Computed values

At the PET-OMat-S (machine-learned potential) level, Ti3Si4C7 in R3m shows an E_form of -0.1 eV/atom.
At the r²SCAN level, MgAgInAl in Cm, No. 8 shows an E_form of -0.1 eV/atom.
At the GGA-PBEsol level, NaZnCl3 in R-3, No. 148 shows an E_form of -1.4 eV/atom.
At the r²SCAN level, Ca2HfZrN4 in P2/m, No. 10 shows an E_form of -1.8 eV/atom.
At the PET-OMAD-S (machine-learned potential) level, MgWPd6 in P4/mmm, No. 123 shows an E_form of -0.3 eV/atom.
At the r²SCAN+SOC level, Rh2Cd3AuZn6 in I4mm, No. 107 shows an E_form of -0.2 eV/atom.
At the vdW-DF2 level, ZrSn2Se6 in C2/m, No. 12 shows an E_form of -0.6 eV/atom.
At the optB88-vdW level, Rb2Li2Cd2SeS3 in C2, No. 5 (remark: doubtful: it includes the strain energy of another functional's geometry) shows an E_form of -1.2 eV/atom.
According to GGA-PBEsol, Na2CdSnSe4 in I-4, No. 82 has an E_form of -0.7 eV/atom.
According to GGA-PBEsol, ordered Ge0.75Sn0.25Te in R-3m, No. 166 has an E_form of -0.1 eV/atom.
At the HSE level, ordered Sn0.125Ge0.25Si0.625 in Pmm2, No. 25 shows an E_form of 0.1 eV/atom.
According to RPA@r²SCAN, MoRhPt in I4mm, No. 107 has an E_form of -0.3 eV/atom.
According to DFT-LDA, Se5S3 in P1 (remark: doubtful: it relaxed to a cell whose proportions differ from the given one's by over 8%) has an E_form of 0.1 eV/atom.
At the GGA-PBEsol level, Ru2Ag in P-6m2, No. 187 shows an E_form of 0.3 eV/atom.
At the HSE level, Ta3Nb2Au in P4/mmm, No. 123 shows an E_form of 0.0 eV/atom.
At the MACE-MPA-0 (machine-learned potential) level, CaB2SiS6 in P1, No. 1 shows an E_form of -0.8 eV/atom.
At the GGA-PBEsol level, CoPtAl2 in Pmc2_1, No. 26 shows an E_form of -0.6 eV/atom.
According to LAK, Cd3ZnTe4 in P-4m2 (remark: doubtful: it includes the strain energy of another functional's geometry) has an E_form of -0.6 eV/atom.
At the HSE level, Ta3WN4 in P-6m2, No. 187 (remark: doubtful: it includes the strain energy of another functional's geometry) shows an E_form of -1.0 eV/atom.
At the AM05 level, Pt7Cu in Fm-3m, No. 225 shows an E_form of -0.1 eV/atom.
According to PET-OMAD-S+D3(BJ) (machine-learned potential), Sc2GaAl2N5 in I-4m2 has an E_form of -1.4 eV/atom.
At the mBEEF level, chalcopyrite magnesium silicon arsenide in I-42d, No. 122 shows an E_form of -0.4 eV/atom.
According to PET-MAD-S 1.6 (machine-learned potential), Ga2BSb3 in Imm2, No. 44 has an E_form of 0.0 eV/atom.
According to HSE, NaIrS2 in P-3m1, No. 164 has an E_form of -0.9 eV/atom.
At the GAM level, Ba2AlTe4 in P2_1/m, No. 11 shows an E_form of -0.8 eV/atom.
At the optB88-vdW level, Ta2ZrN3 in Ima2, No. 46 (remark: doubtful: it includes the strain energy of another functional's geometry) shows an E_form of -1.5 eV/atom.
At the HSE level, Lu4Pd3PtBi4 in P-43m shows an E_form of -1.1 eV/atom.
According to PBEsol+D3(BJ), Al2B2P3As in P3m1, No. 156 (remark: doubtful: it includes the strain energy of another functional's geometry) has an E_form of -0.1 eV/atom.
At the HSE level, CuCdHgAs2O8 in P1 shows an E_form of -1.1 eV/atom.
At the rMS-RPBEl level, BaAl2PtAu in I4mm shows an E_form of -0.8 eV/atom.
At the PET-OMat-S (machine-learned potential) level, Y2Sc2Si2N in I4/mmm, No. 139 shows an E_form of -1.1 eV/atom.
At the PBEsol+D3(BJ) level, Cs2RbBr3F6 in C2/m, No. 12 (remark: doubtful: it includes the strain energy of another functional's geometry) shows an E_form of -1.9 eV/atom.